orthorhombic PbZrO3 [Pbam, #55], neutral O monovacancy
functional: DFT-r2SCAN
change in net magnetic moment per vacancy: 0.00 μ_B

quadruple perovskite CaCu3Ru4O12, neutral O monovacancy
functional: DFT-PBEsol
change in net magnetic moment per vacancy: 0.00 μ_B

CuGaGeS4 [I-4], neutral S vacancy
functional: DFT-r2SCAN
change in net magnetic moment per vacancy: 0.00 μ_B

Ga2AlAsSe3 [P1], neutral Al vacancy
functional: DFT-r2SCAN
change in net magnetic moment per vacancy: 0.00 μ_B

orthorhombic GeTe [Pnma, #62], neutral Te monovacancy
functional: r²SCAN+D4
change in net magnetic moment per vacancy: 0.00 μ_B

monoclinic Tl2Zr3Te6 [C2/m, #12], neutral Zr monovacancy
functional: DFT-r2SCAN
change in net magnetic moment per vacancy: 0.00 μ_B

rhombohedral Fe4Co8Ga3Si [R-3m, #166], neutral Co monovacancy
functional: DFT-r2SCAN
change in net magnetic moment per vacancy: -1.57 μ_B

orthorhombic Cu2ZnSiSe4 [Pmn21, #31], neutral Cu monovacancy
functional: DFT-r2SCAN
change in net magnetic moment per vacancy: 0.00 μ_B

monoclinic BaHf4N6 [P21/m, #11], neutral N monovacancy
functional: DFT-r2SCAN
change in net magnetic moment per vacancy: 0.00 μ_B

ε-Bi2O3 [Pccn], neutral O vacancy
functional: DFT-r2SCAN
change in net magnetic moment per vacancy: 0.00 μ_B

Ta3Nb2Ge4 [P21/c], neutral Ta vacancy
functional: DFT-r2SCAN
change in net magnetic moment per vacancy: 0.00 μ_B

monoclinic Rb6Si2O7 [P21/c, #14], neutral O monovacancy
functional: DFT-r2SCAN
change in net magnetic moment per vacancy: 0.00 μ_B

orthorhombic Y5AsS4 [Immm, #71], neutral S monovacancy
functional: DFT-r2SCAN
change in net magnetic moment per vacancy: 0.00 μ_B

orthorhombic ordered In0.5Al0.5N [Pna21, #33], neutral Al monovacancy
functional: DFT-r2SCAN
change in net magnetic moment per vacancy: 3 μ_B

PtZnGe [F-43m], neutral Zn vacancy
functional: DFT-r2SCAN
change in net magnetic moment per vacancy: 0.00 μ_B

rhombohedral Cs4MnF6 [R-3c, #167], neutral Mn monovacancy
functional: r²SCAN+U
change in net magnetic moment per vacancy: -7 μ_B